Simulation summary

An F atom (in F5W; bonded to W; 2.8 Å above the adsorbate-free surface's top heavy atom) of the adsorbed product of the step WF6 → WF5* + F* on pristine (1̄11) facet of m-HfO₂ (coverage 0.76 per nm²) was studied in HSE06 ΔSCF on r2SCAN+rVV10 geometries (remark: its lab check passed, but had no case like this; the product may have lower forms), where its EB(F 1s) (adsorbate-free surface E_vac = 0, calibrated to one experimental line) equals 690.10 eV. An F atom (bonded to 2 In of the surface) of reacted HF (split into F (on In) and H (on O)) on clean bixbyite In₂O₃(111) surface (coverage 0.56 per nm²) was studied in PBEsol ΔSCF on r2SCAN+rVV10 geometries (remark: its lab check passed, but had no case like this; other products may be lower), where its EB(F 1s) (adsorbate-free surface E_vac = 0, calibrated to one experimental line) equals 688.69 eV.